Calculated properties

At the r²SCAN on HSE06 geometries level, an interstitial rhodium atom (Rh_{i}) in diamond cubic silicon (charge +1, spin 1, about Td symmetry, nucleus: Si with 4 Si at 2.35 Å, 4.75 Å from the atom with the most spin, mean of 4 alike) shows an integrated spin magnetization in the atom's Voronoi volume of -0.001 electrons.
At the r²SCAN on HSE06 geometries level, an osmium-on-hafnium substitution (Os_{Hf}) in baddeleyite-type hafnium oxide (charge +1, spin 3/2, about C1 symmetry, nucleus: Hf with 7 O at 2.03 to 2.33 Å, 3.37 Å from the atom with the most spin) shows an integrated spin magnetization in the atom's Voronoi volume of 0.007 electrons.